A Ga atom (bonded to 3 O and 1 H; to 4 O without the defect; 1.71 Å from the defect) at an O vacancy holding one H (charge -1; as H on metal; the missing O was bonded to 1 Ga and 2 Zn; nearest metals Ga at 1.8 Å, Zn at 2.1 Å, In at 2.5 Å, Zn at 3.0 Å and Zn at 3.4 Å) in amorphous InGaZnO4 was studied in HSE06 on r2SCAN geometries (remark: such values missed their lab check; a learned potential made the glass; metals trap two of the electrons, and in HSE06 such forms are almost never as stable as charge +1; includes a lasting rearrangement of the glass), where its quadrupole coupling C_Q of ⁷¹Ga equals -16.0 MHz.